Simulation summary

r²SCAN+rVV10 gives Rb3BP2 (C2/c) a Rb-projected ⟨ω_ph⟩ of 70 cm^-1, a B-projected ⟨ω_ph⟩ of 572 cm^-1 and a P-projected ⟨ω_ph⟩ of 211 cm^-1.
r2SCAN predicts that La2Hf2O5S2 (I4/mmm) has a La-projected ⟨ω_ph⟩ of 133 cm^-1, a Hf-projected ⟨ω_ph⟩ of 169 cm^-1, an O-projected ⟨ω_ph⟩ of 407 cm^-1 and a S-projected ⟨ω_ph⟩ of 234 cm^-1.
r2SCAN gives the lanthanum aluminum sulfide La3Al5S12 (Ia-3d) a La-projected ⟨ω_ph⟩ of 109 cm^-1, an Al-projected ⟨ω_ph⟩ of 299 cm^-1 and a S-projected ⟨ω_ph⟩ of 246 cm^-1.
r2SCAN predicts that intermetallic ErAgPb (P-62m) has an Er-projected ⟨ω_ph⟩ of 86 cm^-1, an Ag-projected ⟨ω_ph⟩ of 89 cm^-1 and a Pb-projected ⟨ω_ph⟩ of 91 cm^-1.
r2SCAN gives stannite-type Cu2ZnSiS4 a Cu-projected ⟨ω_ph⟩ of 121 cm^-1, a Zn-projected ⟨ω_ph⟩ of 141 cm^-1, a Si-projected ⟨ω_ph⟩ of 377 cm^-1 and a S-projected ⟨ω_ph⟩ of 287 cm^-1.
r²SCAN+rVV10 gives InSe3 (P1) an In-projected ⟨ω_ph⟩ of 118 cm^-1 and a Se-projected ⟨ω_ph⟩ of 135 cm^-1.
r2SCAN predicts that 6H-BaTcO3 (P63/mmc) has a Ba-projected ⟨ω_ph⟩ of 104 cm^-1, a Tc-projected ⟨ω_ph⟩ of 243 cm^-1 and an O-projected ⟨ω_ph⟩ of 404 cm^-1.
r2SCAN gives the magnesium chromium titanium sulfide Mg2Cr3TiS8 (R-3m) a Mg-projected ⟨ω_ph⟩ of 263 cm^-1, a Cr-projected ⟨ω_ph⟩ of 226 cm^-1, a Ti-projected ⟨ω_ph⟩ of 209 cm^-1 and a S-projected ⟨ω_ph⟩ of 258 cm^-1.